Computed values

* OH-terminated m-HfO2(-111) (terminal OH: 2.3 nm⁻², bridging OH: 2.3 nm⁻²), C atom (in C6H15HfN2; bonded to 3 H and C; C-C 1.51 Å) of the adsorbed product of the step O-Hf(NEtMe)3* → O-Hf(NEtMe)(NMeCHMe)* + HNEtMe (earlier: Hf(NEtMe)4 binds at O-H and loses NEtMe as HNEtMe), adsorbed at a surface density of 0.76 × 10¹⁴ per cm²: HSE06 ΔSCF on r2SCAN+rVV10 geometries (remark: not checked against measurements; the product may have lower forms) C 1s photoelectron peak shift on the binding-energy scale, taking C bonded to 3 H and one C in vapor-phase TEMAH as zero -0.51 eV
* (110) surface of molybdenum with a 2×1 superstructure of oxygen in threefold hollows at half-monolayer coverage, C atom (in C2H5Zn; bonded to 3 H and C) of reacted ZnEt2 (split into C2H5Zn (on Mo) and C2H5 (on Mo)), adsorbed at a surface density of 0.89 × 10¹⁴ per cm²: RPBE ΔSCF on r2SCAN+rVV10 geometries (remark: not checked against measurements; other products may be lower) ΔEB(C 1s) relative to C bonded to 3 H and C in ZnEt2(g), after adding the adsorbate-free surface's work function Φ -1.11 eV